clean MgO(100) surface, Br atom (bonded to Mg of the surface; accepting an H bond from O) of reacted HBr (split into Br (on Mg) and H (on O)), θ = 0.71 nm⁻² / HSE06 ΔSCF on r2SCAN+rVV10 geometries (remark: not checked against measurements; other products may be lower) / core-level Br 3d5/2 binding-energy shift (relative to Br bonded to H in gaseous HBr) -5.04 eV
clean RuAl(110) surface, Br atom (bonded to Ti, and to Ru of the surface; one of 4 alike) of intact adsorbed TiBr4, θ = 1.00 nm⁻² / RPBE ΔSCF on r2SCAN+rVV10 geometries (remark: not checked against measurements; partly dissociated, with a bond stretched by over 18%; at best metastable, as a reacted form is lower) / core-level Br 3d5/2 binding-energy shift (relative to Br bonded to Ti in gaseous TiBr4, after adding the adsorbate-free surface's work function) -2.42 eV
pristine Ru(0001), Br atom (bonded to Ti, and to 3 Ru of the surface; one of 2 alike) of intact adsorbed TiBr4, θ = 0.99 nm⁻² / RPBE ΔSCF on r2SCAN+rVV10 geometries (remark: not checked against measurements; partly dissociated, with a bond stretched by over 18%) / core-level Br 3d5/2 binding-energy shift (relative to Br bonded to Ti in gaseous TiBr4, after adding the adsorbate-free surface's work function) -1.40 eV
pristine Ir(111), Br atom (bonded to 2 Ir of the surface; one of 2 alike) of reacted SiBr4 (split into Br2Si (on Ir) and 2 × Br (on Ir)), θ = 0.98 nm⁻² / r2SCAN ΔSCF on r2SCAN+rVV10 geometries (remark: not checked against measurements; other products may be lower) / core-level Br 3d5/2 binding-energy shift (relative to Br bonded to Si in gaseous SiBr4, after adding the adsorbate-free surface's work function) -2.43 eV / initial-state part of the Br 3d5/2 shift (relative to Br bonded to Si in gaseous SiBr4, after adding the adsorbate-free surface's work function) 0.75 eV / final-state (screening) part of the Br 3d5/2 shift (relative to Br bonded to Si in gaseous SiBr4, after adding the adsorbate-free surface's work function) -3.18 eV